Simulation summary

Ca$_2$YCu$_2$ [P4/mbm]
functional: DFT (r2SCAN)
width of hyperbolic range: 0.00 eV
mean interband ε2 from 800 to 2500 nm: 38

In3Sn [I4/mmm]
functional: DFT (r2SCAN)
width of hyperbolic range: 0.00 eV
mean interband ε2 from 800 to 2500 nm: 44

Ag$_2$BiSbTe$_4$ [P2/m]
functional: r²SCAN+rVV10
width of hyperbolic range: 0.00 eV
mean interband ε2 from 800 to 2500 nm: 13

MoNiPd$_4$ [P2/m]
functional: DFT (r2SCAN)
width of hyperbolic range: 0.00 eV
mean interband ε2 from 800 to 2500 nm: 70

CaNiCu [Imma]
functional: DFT (r2SCAN)
width of hyperbolic range: 0.00 eV
mean interband ε2 from 800 to 2500 nm: 49

Pd$_4$PtIn$_5$ [P4/mmm]
functional: DFT (r2SCAN)
width of hyperbolic range: 0.00 eV
mean interband ε2 from 800 to 2500 nm: 4.5

SrCaPd$_{10}$ [Pmmm]
functional: DFT (r2SCAN)
width of hyperbolic range: 0.00 eV
mean interband ε2 from 800 to 2500 nm: 38

RhInGe [P$\bar{6}$2m]
functional: DFT (r2SCAN)
width of hyperbolic range: 0.00 eV
mean interband ε2 from 800 to 2500 nm: 52